Simulation summary

Compound & Space group & Functional & Formation energy per atom [eV atom⁻¹] \\
\hline
ScNbGa & No. 129 & r²SCAN+D3(BJ) & -0.5 \\